compound; symmetry; theory; result
InZnAu₄; #74; DFT (r2SCAN); computed band gap 0.0 eV
Sr3Al2WO9; P-3m1; DFT (r2SCAN); "mean Bader charge (Sr) 1.62 e; mean Bader charge (Al) 2.60 e; mean Bader charge (W) 3.10 e; mean Bader charge (O) -1.46 e"